Computed values

compound  space group  method  remark  energy of mixing from Zn4SSe2Te and Cd4SSe2Te in the I-4 structure [meV/atom]
Zn₃CdSSe₂Te  P1, No. 1  TPSSh  doubtful: it includes the strain energy of another functional's geometry  6.560